Computed values

Ag6 Ba2 S5 [P1̄] by HSE06 => theoretical least direct gap 1.70 eV
antifluorite K₂Se by r2SCAN => least direct gap in r2SCAN, from whose bands the model starts 2.74 eV
As1 Nb1 Ru1 [Ima2] by r2SCAN => theoretical band gap 0.0 eV
Ba1 Sc1 Si1 [P4/nmm], (001)-oriented surface by r2SCAN+rVV10 => surface energy 0.4 J/m²